First-principles data

HfH(cyclo[CCHCHCHCH])(NH)Cl adsorbed on Hf/N-terminated HfN(100)
functional: rev-vdW-DF2
net Bader charge on the adsorbate: -1.60 e
work function change on adsorption (one adsorbate per 1.03 nm²): 0.74 eV
highest harmonic wavenumber of the adsorbate: 3418 cm-1

SiF4 adsorbed on GaN(0001), with OH on three in four of the top Ga atoms and H2O on the rest, coverage 0.95 per nm², intact
functional: r2SCAN+rVV10
remark: the slab has an unscreened polarization field; the surface is metastable, as it has a lower form; a bond of the surface opens
net Bader charge on the adsorbate: -0.06 e
vacuum level shift on adsorption: 1.03 eV

WF6 on bare beta-Si3N4(10-10), undissociated, 0.76 molecules/nm²
functional: r2SCAN+rVV10
remark: the gap nearly closes, so it's sensitive to the cell and method; at best metastable, as a reacted form is lower in r2SCAN+rVV10; a bond of the surface opens
net Bader charge on the adsorbate: -0.97 e
vacuum level shift on adsorption: -0.53 eV
magnitude of the adsorbate's Hirshfeld spin moment: 1.07 μB

MoO2I2 adsorbed on Mo(321) already carrying 12.6 NH adsorbates per square nanometre, 1.11 nm² surface supercell
functional: rev-vdW-DF2
remark: it may split as it lands
net Bader charge on the adsorbate: -1.32 e
work function change on adsorption: 1.18 eV
highest harmonic wavenumber of the adsorbate: 939 cm-1

SiHCl3 on Co/Si-terminated CoSi(100) with preadsorbed Cp (1.9 nm⁻²), 1.56 nm² surface supercell
functional: rev-vdW-DF2
net Bader charge on the adsorbate: -0.04 e
work function change on adsorption: -0.07 eV
highest harmonic wavenumber of the adsorbate: 2199 cm-1

Al(dmap)(CH3) adsorbed on Al-terminated Ni2Al3(10-11), dmap: 1-dimethylamino-2-propoxide
functional: rev-vdW-DF2
net Bader charge on the adsorbate: -0.58 e
work function change on adsorption (one adsorbate per 1.21 nm²): -1.33 eV
highest harmonic wavenumber of the adsorbate: 3052 cm-1

SiH2CH3(ads) on TiSi2(111) (C54 phase, Si termination) with a precoverage of 8.8 Si/nm², 1.36 nm² surface supercell
functional: rev-vdW-DF2
net Bader charge on the adsorbate: 0.29 e
work function change on adsorption: -0.33 eV
highest harmonic wavenumber of the adsorbate: 3021 cm-1

ZrCl4/α-cristobalite SiO2(101) with 4.9 OCH3 nm⁻², undissociated, 0.61 molecules/nm²
functional: r2SCAN+rVV10
remark: distant slab atoms move, so it may depend on the cell's size
net Bader charge on the adsorbate: -0.06 e
vacuum level shift on adsorption: 0.76 eV

Ru(CO)4 on O-precovered Ru(0001) (10.1 O/nm²), 1.59 nm² surface supercell
functional: rev-vdW-DF2
remark: a ligand is bound by another atom than usual
net Bader charge on the adsorbate: -0.41 e
work function change on adsorption: -0.19 eV
highest harmonic wavenumber of the adsorbate: 2050 cm-1

Ir(Me-amd)(CO)2 adsorbed on Ir(111) precovered with 23.0 B per nm², 1.61 nm² cell, Me-amd: N,N'-dimethylacetamidinate
functional: rev-vdW-DF2
remark: the layer has a lower arrangement that the search missed; the search may have missed a lower arrangement of the layer
net Bader charge on the adsorbate: -0.28 e
work function change on adsorption: -0.79 eV
highest harmonic wavenumber of the adsorbate: 3075 cm-1

Si/Ti-terminated Ti5Si3(0001) with adsorbed Ti(CH3)Cl2
functional: rev-vdW-DF2
remark: the program warned about an electronic state
net Bader charge on the adsorbate: -0.47 e
work function change on adsorption (one adsorbate per 1.44 nm²): -0.01 eV
highest harmonic wavenumber of the adsorbate: 2976 cm-1

WCl5 on the hydroxylated (001) facet of monoclinic-phase HfO2 bearing 7.6 bridging OH nm⁻², undissociated, 0.95 molecules/nm²
functional: r2SCAN+rVV10
remark: a bond of the surface opens
net Bader charge on the adsorbate: -0.37 e
vacuum level shift on adsorption: 0.94 eV
magnitude of the adsorbate's Hirshfeld spin moment: 1.01 μB

CFO adsorbate on Rh(100)
functional: rev-vdW-DF2
net Bader charge on the adsorbate: -0.60 e
work function change on adsorption (one adsorbate per 1.16 nm²): 0.23 eV
highest harmonic wavenumber of the adsorbate: 1064 cm-1

Si(OEt)4 adsorbed on chlorinated rutile TiO2(110), with 2.6 terminal Cl and 2.6 bridging Cl per nm², coverage 0.87 per nm², intact
functional: r2SCAN+rVV10
net Bader charge on the adsorbate: 0.03 e
vacuum level shift on adsorption: -0.41 eV

HNMe2 adsorbed on AlN(0001), with OH on three in four of the top Al atoms and H2O on the rest, undissociated, 1.00 molecules/nm²
functional: r2SCAN+rVV10
remark: the slab has an unscreened polarization field; the surface is metastable, as it has a lower form; at best metastable, as a reacted form is lower in r2SCAN+rVV10
net Bader charge on the adsorbate: 0.06 e
vacuum level shift on adsorption: -0.31 eV

TaCl5 on the 0.5 ML threefold-O (2×1) precovered W(110) surface, undissociated, 0.88 molecules/nm²
functional: r2SCAN+rVV10
remark: at best metastable, as a reacted form is lower in r2SCAN+rVV10
net Bader charge on the adsorbate: -0.13 e
work function change on adsorption: -0.18 eV